URuH6 (space group R-3m)
functional: r²SCAN
electron mass (in the ab plane): 3.8 m_e
electron mass (along c): 3.8 m_e

BaIn3Ge2 (space group C2/m)
functional: r²SCAN
resistivity times mean free path along worst axis: 46.8 ×10⁻¹⁶ Ω m²

Ca2MgZn16 (space group R3m)
functional: r²SCAN
resistivity times mean free path along worst axis: 15.6 ×10⁻¹⁶ Ω m²

Li2CuCl3 (space group Imm2)
functional: r2SCAN shifted to the HSE06 gap
onset of direct absorption at 1 per μm: 4.39 eV
calculated onset above band gap: 0.23 eV
onset of direct absorption at 10 per μm: 6.17 eV
direct absorption at 589 nm: 0.00 per μm
efficiency of an ideal solar cell 0.5 μm thick by direct absorption: 0.0 %